Computed values

Q: What does transition-state theory on r2SCAN+rVV10 give for bis(cyclopentadienyl)ruthenium adsorbed on dried non-crystalline SiO2 featuring exposed, strained Si sites and free OH groups at an areal density of 1.4 nm⁻² (A = 1.45 nm² per cell) (remark: not checked against measurements; one patch of a glass that a learned potential made; the slab has a lower form)?
A: The Arrhenius activation energy of molecular desorption (250 °C) is 0.72 eV, the log10 of the prefactor of molecular desorption in s⁻¹ (250 °C) is 16.3, the log10 of the rate constant of molecular desorption in s⁻¹ (150 °C) is 7.7, the log10 of the rate constant of molecular desorption in s⁻¹ (250 °C) is 9.4, the log10 of the rate constant of molecular desorption in s⁻¹ (350 °C) is 10.5 and the log10 of the rate constant of molecular desorption in s⁻¹ (450 °C) is 11.2.

Q: What does transition-state theory on r2SCAN+rVV10 give for the reaction C6H6N* + NH3 → aniline + NH2* at a full inhibitor layer of aniline (bound by aniline → C6H6N* + ½ H2; 2.7 per nm²) on bare W(110) surface (A = 1.48 nm², P = 10 Pa) (remark: this method missed its lab check on layers' densities and losses)?
A: The log10 of the reverse rate constant in s⁻¹ (250 °C) is 13.0, the Arrhenius activation energy of desorption of the gaseous product (250 °C) is 1.37 eV, the log10 of the prefactor of desorption of the gaseous product in s⁻¹ (250 °C) is 19.5, the log10 of the rate constant of desorption of the gaseous product in s⁻¹ (250 °C) is 6.3 and the log10 of the reaction probability per collision (250 °C) is -13.9.

Q: What does HSE06-D3(BJ)//r2SCAN+rVV10 give for the reaction MoCl5 → MoCl4* + Cl* at a full inhibitor layer of butylphosphonic acid (bound by BuPO3H2 → PC4H10O3* + H*; 2.8 per nm²), less one molecule per cell, on wurtzite-structure (B4) CoO(0001) with 5.7 bridging OH per nm², standing in for the native oxide of cobalt (A = 1.40 nm² per cell) (remark: not checked against measurements; a surface atom is drawn up, over an unknown barrier; in the adsorbed product the ligand only bridges to the surface)?
A: The reaction energy (from the separated reactants to the adsorbed products) is -2.96 eV.

Task: estimate the transition-state theory on optB88-vdW//r2SCAN+rVV10 result for HfCl4 adsorbed on a full inhibitor layer of p-toluidine (bound by toluidine + OH* → C7H8N* + H2O; 4.2 per nm²) on amorphous HfO2 with 6.7 OH per nm² (1.19 nm² cell) (remark: not checked against measurements; one patch of a glass that a learned potential made; with estimated vibrations).
Answer: log10 of the rate constant of molecular desorption in s⁻¹ (150 °C) 11.5, log10 of the rate constant of molecular desorption in s⁻¹ (250 °C) 12.4 and log10 of the rate constant of molecular desorption in s⁻¹ (350 °C) 13.1

Task: estimate the transition-state theory on r2SCAN+rVV10 result for the reaction [C4H9S]* + MoO2Cl2 → Cl* + [C4H9S]MoO2Cl at a full inhibitor layer of butanethiol (bound by BuSH → C4H9S* + ½ H2; 6.5 per nm²), less one molecule per cell, on bare NiAl(110) (0.92 nm² cell, gas at 10 Pa) (remark: not checked against measurements; from a constrained structure, not a true saddle; the products lie above the transition state; the reference layer relaxed to a lower form; the top may be a constrained point on the way into the layer; with estimated vibrations).
Answer: log10 of the reaction probability per collision (400 °C) -0.6

Task: estimate the r2SCAN+rVV10 result for the reaction Ru(tmm)(CO)3 → Ru(tmm)(CO)2* + CO* (Ru(tmm)(CO)3 = tricarbonyl(trimethylenemethane)ruthenium) at a full inhibitor layer of butyl(dimethylamino)dimethylsilane (bound by SiMe2(nBu)(NMe2) → SiC8H20N* + ½ H2; 1.9 per nm²) on bare Ru(0001) (1.57 nm² cell) (remark: the inhibitors move aside, over an unknown barrier).
Answer: Bader charge of the reacting C atom at the transition state 0.69 e

Q: What does transition-state theory on r2SCAN+rVV10 give for MoO2Cl2 adsorbed on a full inhibitor layer of octylphosphonic acid (bound by OctPO3H2 → PC8H18O3* + ½ H2; 5.9 per nm²), less one molecule per cell, on bare Mo(110) surface (A = 1.54 nm², P = 10 Pa) (remark: not checked against measurements; it binds more strongly between the inhibitors; the reference layer relaxed to a lower form; with estimated vibrations)?
A: The log10 of the equilibrium fractional coverage by the intact molecule, ignoring reactions (400 °C) is -6.8.

Task: estimate the HSE06-D3(BJ)//r2SCAN+rVV10 result for H2 adsorbed on amorphous Si3N4 with 4.3 NH2 and 4.3 NH per nm², carrying the product of N-H* + MoO2(acac)2 → N-MoO2(acac)* + Hacac (2.33 nm² cell) (remark: not checked against measurements; one patch of a glass that a learned potential made; the precursor's own reaction is doubtful; the reference surface relaxed to a lower form; the slab has a lower form).
Answer: molecular adsorption energy (negative if bound) -0.08 eV

Q: What does transition-state theory on optB88-vdW//r2SCAN+rVV10 give for the reaction AlEt3 → C6H14Al* + H* (by C-H scission; AlEt3 = triethylaluminium) at a full inhibitor layer of aniline (bound by aniline → C6H6N* + ½ H2; 5.4 per nm²), less one molecule per cell, on bare Cu(111) surface (A = 1.48 nm², P = 10 Pa) (remark: not checked against measurements; with estimated vibrations)?
A: The Arrhenius activation energy of the reaction from the adsorbed state (250 °C) is 1.14 eV, the log10 of the rate constant of the reaction from the adsorbed state in s⁻¹ (250 °C) is 1.5, the log10 of the reverse rate constant in s⁻¹ (250 °C) is 11.2 and the log10 of the reaction probability per collision (250 °C) is -8.5.

Q: What does HSE06-D3(BJ)//r2SCAN+rVV10 give for a full inhibitor layer of bis(dimethylamino)dimethylsilane (bound by SiMe2(NMe2)2 + H* → SiC4H12N* + C2H7N) on amorphous MoO3 with 4.1 × 10¹⁴ OH/cm² (model of Mo native oxide) (surface cell area 1.46 nm², 2.0 molecules nm⁻²) (remark: r2SCAN+rVV10 missed its lab check on layers' densities and losses; one patch of a glass that a learned potential made; this layer may not form)?
A: The mean reaction energy per molecule is -1.17 eV.

Task: estimate the r2SCAN+rVV10 result for the reaction Ru(EtCp)2 → C14H17Ru* + H* (by C-H scission; Ru(EtCp)2 = bis(ethylcyclopentadienyl)ruthenium) at a full inhibitor layer of butanethiol (bound by BuSH → C4H9S* + H*; 2.5 per nm²), less one molecule per cell, on clean TiC (100) facet (A = 1.21 nm² per cell) (remark: an unconfirmed saddle).
Answer: Bader charge of the reacting Ti atom at the transition state 1.75 e and Bader charge of the reacting H atom at the transition state -0.10 e

Task: estimate the transition-state theory on ωB97M-V//r2SCAN+rVV10 result for MoO2Cl2 adsorbed on a full inhibitor layer of trimethoxy(propyl)silane (bound by Si(nPr)(OMe)3 + H* → SiC5H13O2* + CH4O; 2.0 per nm²) on amorphous WO3 with 4.1 OH per nm² (a model of tungsten's native oxide) (1.46 nm² cell, gas at 10 Pa) (remark: not checked against measurements; one patch of a glass that a learned potential made; with estimated vibrations).
Answer: log10 of the equilibrium fractional coverage by the intact molecule, ignoring reactions (400 °C) -8.5

Task: estimate the transition-state theory on r2SCAN+rVV10 result for the reaction Hf(NEtMe)4 → Hf(NEtMe)3* + NEtMe* (with further changes of bonds; Hf(NEtMe)4 = tetrakis(ethylmethylamido)hafnium) on hydroxylated wurtzite ZnO(0001) (5.6 bridging OH/nm²) (A = 1.08 nm², P = 10 Pa) (remark: this method missed its lab check on sticking probabilities; crowded by its periodic images; includes a rearrangement of the surface; the polar slab has an unscreened field).
Answer: log10 of the prefactor of the reaction from the adsorbed state in s⁻¹ (250 °C) 13.1 and log10 of the rate constant of the reaction from the adsorbed state in s⁻¹ (250 °C) 7.0

Task: estimate the r2SCAN+rVV10 result for the reaction Ru(tmm)(CO)3 → Ru(tmm)(CO)2* + CO* (Ru(tmm)(CO)3 = tricarbonyl(trimethylenemethane)ruthenium) at a full inhibitor layer of aniline (bound by aniline → C6H6N* + ½ H2; 3.4 per nm²), less one molecule per cell, on uncovered WC(0001) terminated by W (A = 0.88 nm² per cell) (remark: not checked against measurements; a higher saddle may lie on the way; a spectator ligand has slipped on or left its metal; the layer has a lower form).
Answer: transition-state energy (relative to the separated reactants) -1.26 eV, activation barrier (from the adsorbed state) 0.50 eV and shift of the transition-state energy by the inhibitor (inhibited less uninhibited surface, each at its best site) 4.66 eV

Q: What does r2SCAN+rVV10 give for bis(ethylcyclopentadienyl)ruthenium adsorbed on a full inhibitor layer of (dimethylamino)trimethylsilane (bound by SiMe3(NMe2) → SiC5H14N* + ½ H2; 2.0 per nm²) on β-Mo2N-type W2N(001), tetragonal, bare (A = 1.46 nm² per cell) (remark: not checked against measurements; its electronic state is in doubt; the slab has a lower form)?
A: The molecular adsorption energy (negative if bound) is -1.06 eV.

Task: estimate the ωB97M-V//r2SCAN+rVV10 result for the reaction N-H* + HfCl4 → N-HfCl3* + HCl on NH2- and H-passivated Si(100)-(2×1) with one of each on every dimer and the NH2 groups lined up on a single side of the row (A = 1.18 nm² per cell) (remark: not checked against measurements).
Answer: reaction energy (from the separated reactants to the separated products) 0.37 eV

Task: estimate the rev-vdW-DF2//r2SCAN+rVV10 result for the reaction O-[C5H13O2Si]* + MoCl5 → O-MoCl4* + [C5H13O2Si]Cl at a full inhibitor layer of trimethoxy(propyl)silane (bound by Si(nPr)(OMe)3 + H* → SiC5H13O2* + CH4O; 1.6 per nm²) on amorphous Ta2O5 surface with an OH density of 4.7 nm⁻² (A = 1.27 nm² per cell) (remark: not checked against measurements; one patch of a glass that a learned potential made; the slab has a lower form).
Answer: reaction energy (from the separated reactants to the adsorbed products) -0.46 eV and reaction energy (from the separated reactants to the separated products) -0.15 eV

Task: estimate the r2SCAN+rVV10 result for a full inhibitor layer of acetone (bound by acetone → C3H5O* + ½ H2) on clean TiN (100) facet (surface cell area 1.78 nm², 3.4 molecules nm⁻²).
Answer: diameter of the widest opening once the most weakly held molecule is removed 4.0 Å, fraction of the surface covered by the molecules' van der Waals spheres 0.78, diameter of the widest opening 1.4 Å and mean height of the molecules' top atoms above the surface 4.1 Å

Task: estimate the r2SCAN+rVV10 result for a full inhibitor layer of aniline (bound by aniline → C6H6N* + H*) on clean CoSi2(111) surface with Si-Co-Si trilayer termination (surface cell area 1.10 nm², 3.6 molecules nm⁻²).
Answer: diameter of the widest opening once the most weakly held molecule is removed 2.7 Å, fraction of the surface covered by the molecules' van der Waals spheres 0.94, diameter of the widest opening 1.3 Å and mean height of the molecules' top atoms above the surface 5.8 Å

Q: What does transition-state theory on r2SCAN+rVV10 give for the reaction [C4H9S]* + Ru(tmm)(CO)3 → [C4H9S]Ru(tmm)(CO)2* + CO (Ru(tmm)(CO)3 = tricarbonyl(trimethylenemethane)ruthenium) at a full inhibitor layer of butanethiol (bound by BuSH → C4H9S* + H*; 4.4 per nm²) on pristine NiSi(010) in the Pnma setting, where b is the smallest lattice parameter (A = 1.13 nm², P = 10 Pa) (remark: not checked against measurements; the slab has a lower form; with estimated vibrations)?
A: The Arrhenius activation energy of desorption of the gaseous product (250 °C) is 0.75 eV, the log10 of the prefactor of desorption of the gaseous product in s⁻¹ (250 °C) is 16.1 and the log10 of the rate constant of desorption of the gaseous product in s⁻¹ (250 °C) is 8.9.

Task: estimate the transition-state theory on HSE06-D3(BJ)//r2SCAN+rVV10 result for the reaction Ge-H* + B2H6 → Ge-B2H5* + H2 on Ge(100)-(2×1):H with one H per dimer atom (A = 1.28 nm², P = 10 Pa) (remark: r2SCAN+rVV10 missed its lab check on sticking probabilities; a higher saddle may lie on the way; other bonds change too; the saddle may be that of another motion).
Answer: log10 of the net rate per site in s⁻¹, ignoring competing reactions (150 °C) -10.6, log10 of the net rate per site in s⁻¹, ignoring competing reactions (250 °C) -8.2, log10 of the net rate per site in s⁻¹, ignoring competing reactions (350 °C) -6.6 and log10 of the net rate per site in s⁻¹, ignoring competing reactions (450 °C) -5.4

Task: estimate the transition-state theory on optB88-vdW//r2SCAN+rVV10 result for tricarbonyl(trimethylenemethane)ruthenium adsorbed on a full inhibitor layer of aniline (bound by aniline → aniline*; 0.9 per nm²) on amorphous Al2O3 slab terminated by 7.2 F per nm² (A = 1.11 nm², P = 10 Pa) (remark: not checked against measurements; one patch of a glass that a learned potential made; the slab has a lower form; with estimated vibrations).
Answer: log10 of the equilibrium fractional coverage by the intact molecule, ignoring reactions (250 °C) -6.0